PBEsol run on SnTiO4 in I-4m2 finished: calculated direct band gap = 2.736 eV
PBEsol+DMFT run on CrV2S6 in C2/m finished: largest paramagnetic-state d-shell local moment at long times = 1.196 μB, largest equal-time local magnetic moment of any d shell = 2.222 μB, quasiparticle mass enhancement 1/Z = 1.645
r2SCAN run on RhCu3Pd2 in P4/mmm finished: electronic density of states near the Fermi level (within about 0.2 eV) = 0.878 states/eV per atom, spin polarization near the Fermi level = -45.21 %, maximum local spin moment = 0.810 μB
PBEsol run on ZnPb2O3 in P-3m1 finished: E_f = -0.99 eV per atom
mTASK run on SnAg2Cl6 in R-3, biaxial ε∥ = -1%, (0001) plane finished: CBM effective mass = 1.32 m₀
PBEsol run on Co6MoTi in P-6m2, pressure: 4 GPa finished: electronic density of states near the Fermi level (within about 0.2 eV) = 0.911 states/eV per atom
PBEsol run on Cu3V4LuO12 in Im-3 (remark: doubtful) finished: B0 = 246 GPa
HSE06 run on Ga2ZnTi in P4/mmm finished: calculated band gap Eg = 0.00 eV
r2SCAN run on Zn3Pt2Y in P6/mmm (remark: doubtful) finished: electronic density of states near the Fermi level (within about 0.2 eV) = 0.443 states/eV per atom
LDA run on C18H15BrF3NO in P1 finished: CBM effective mass = 2.16 m₀
vdW-DF-cx run on CoHfSi in Pnma finished: electronic density of states near the Fermi level (within about 0.4 eV) = 0.673 states/eV per atom
PBEsol run on Al3Cu3Ru in R3m, uniaxial [11-20] strain of +2% finished: electronic density of states near the Fermi level (within about 0.2 eV) = 0.536 states/eV per atom, energy difference ΔE with respect to the unstrained lattice = 1.483 meV/atom, uniaxial stress (+ tensile, − compressive) = 1.824 GPa